First-principles data

MgGa2SiAs4 (space group I-42m), (100) surface, 14.4 Å film by DFT (r2SCAN) => mean distance to the closest neighbouring atom 2.419 Å, film thickness (nucleus to nucleus) 14.27 Å, minimum nearest-neighbour distance 2.345 Å
CaAgAsO4 (space group Cmcm), neutral O vacancy (site 2 of 2), 28-atom cell, from the pure elements by DFT (PBEsol) => formation enthalpy 2.80 eV
kesterite Cu2ZnSnSe4 (space group I-4), Mo substituting for Sn, 1 in 4 by DFT (r2SCAN) => total spin moment per cell 2 μ_B, largest local spin magnetic moment μ_spin 1.501 μ_B
MgCuO2 (space group Cmme), neutral Mg vacancy, 32-atom cell by hybrid DFT (HSE06) => density of electronic states g(E) within roughly 0.4 eV on either side of the Fermi level 0.164 states/eV per atom